First-principles data

DFT-r2SCAN gives triclinic Al₃GaP₄S₁₂Se₄ (P1) (+0.5% isotropic strain within the (001) plane) a maximum first-shell bond length around aluminum of 2.398 angstrom and a strain perpendicular to the (001) plane of -0.393 %.
DFT-r2SCAN predicts that monoclinic TiNiAl₆ (C2) (under uniaxial strain of -0.8% in the [100] direction) has a maximum first-shell bond length around aluminum of 2.858 angstrom and a mean transverse normal strain of 0.203 %.
DFT-PBEsol gives orthorhombic GaAl₅As₆ (Pmm2) (0.5 GPa) a maximum first-shell bond length around aluminum of 2.456 angstrom and a relative change in volume ΔV/V0 of -0.678 %.
DFT-PBEsol predicts that V2Al5Fe (Cmmm) (at 5 GPa) has a maximum first-shell bond length around aluminum of 2.727 angstrom and a relative change in volume ΔV/V0 of -3.545 %.